Computed values

DFT-PBEsol gives N1 Ta2 (110) in I4$_{1}$/amd, No. 141 (7.7 Å film) a density of electronic states g(E) within roughly 0.2 eV on either side of the Fermi level of 0.735 states/eV per atom. rVV10 predicts that a two-dimensional structure of O1 Sn1 in Pmn2$_{1}$, No. 31 (1 layer) has an average distance from each atom to its closest neighbor of 2.163 Å, a height difference Δz between the highest and lowest atoms of 2.695 Å, an a-axis length of 3.426 Å and a lattice constant b of 3.886 Å. vdW-DF-C09 predicts that La1 O3 Y1 (010) in P2$_{1}$/m, No. 11 (7.5 Å film) has a conduction band minimum below the vacuum level of 0.94 eV. DFT-PBEsol predicts that a two-dimensional structure of Ge1 S1 Se1 in P2/m, No. 10 (2 layers) (remark: doubtful) has a density of electronic states g(E) within roughly 0.2 eV on either side of the Fermi level of 0.148 states/eV per atom. SCAN gives Na2TaNbO6 in R3 an electron effective mass of 0.75 m₀. DFT-PBEsol gives S substituting for Br in PbFBr in P4/nmm (1 in 8) an a-axis length of 4.123 Å, a c-axis length of 7.560 Å, an average bond length at the dopant site (13 nearest neighbors) of 3.344 Å and a relative change in volume per atom of -0.825 %. DFT-PBEsol predicts that Ba1 Fe2 S3 (110) in Cmcm, No. 63 (13.2 Å film) (remark: doubtful) has a surface energy γ of 0.41 J m⁻². TPSS predicts that B$_{C}$ (site 2 of 6) in C6 Mo3 Nb1 W2 in P3m1, No. 156 (16.7% B) has a density of electronic states g(E) within roughly 0.4 eV on either side of the Fermi level of 0.365 states/eV per atom. DFT-PBEsol gives SnGeSe2S2 in C2 (remark: doubtful) a direction-averaged hole mass m$_{h}$ (harmonic mean) of 0.696 m₀. DFT (r2SCAN) predicts that the (100) surface of GaB2N3 in Imm2 (5.4 Å film) has a valence band maximum below the vacuum level of 6.03 eV. DFT-PBEsol gives ordered Sc$_{0.5}$Al$_{0.5}$N (11$\bar{2}$0) in P3m1, No. 156 (10.0 Å film) a valence band maximum below the vacuum level of 4.33 eV. optB86b-vdW gives Br2 H4 Mn1 O2 in C2/m, No. 12 (remark: not the ground state) a net magnetic moment μ of 0.56 μB per atom.